{"compound": "ordered TiTa0.5Nb0.5B4", "space_group": "Pmmm, no. 47", "method": "SevenNet-0 (machine-learned potential)", "formation enthalpy [eV per atom]": -0.9}
{"compound": "ordered YSc0.5In0.5N2", "space_group": "I-4m2, no. 119", "system": "indium-site tin, site fraction 1/4", "method": "RPBE", "remark": "doubtful: it includes the strain energy of another functional's geometry", "ΔE_sub [eV]": 0.8}
{"compound": "La3NbO7", "space_group": "Cmcm, no. 63", "method": "DFT-PBEsol", "remark": "doubtful: it includes the strain energy of another functional's geometry", "formation enthalpy [eV per atom]": -3.4}
{"compound": "ordered Hf0.5Zr0.5SeTe", "space_group": "P3m1, no. 156", "system": "neutral zirconium vacancy, 24-atom host supercell", "method": "r2SCAN+D3(BJ)", "remark": "doubtful: the cell, or its vacuum, may be too small for this result", "average outward relaxation of the first-neighbor shell around the defect [Å]": 0.121, "displacement d_max of the most displaced host atom [Å]": 0.476}
{"compound": "Bi6Te6Se2S", "system": "sheet", "method": "DFT-PBE", "remark": "doubtful: the cell and its end members may not have kept one structure", "mixing enthalpy ΔH_mix with respect to Bi2Te2Se and Bi2Te2S in the same 2D structure [meV atom⁻¹]": 2.211}
{"compound": "(0 1 0) Al3P2As surface", "space_group": "Imm2, no. 44", "system": "thickness t = 11.7 Å", "method": "DFT-PBE", "E_surf [J/m2]": 0.9}
{"compound": "(0 1 0) ordered Hf0.5Zr0.5O2 surface", "space_group": "Pmmn, no. 59", "system": "thickness t = 3.6 Å", "method": "HSE03", "calculated direct gap E_g,dir [eV]": 5.025}
{"compound": "Sn3PtSe8", "space_group": "C2/m, no. 12", "method": "rev-vdW-DF2", "electron effective mass [m_e]": 0.34}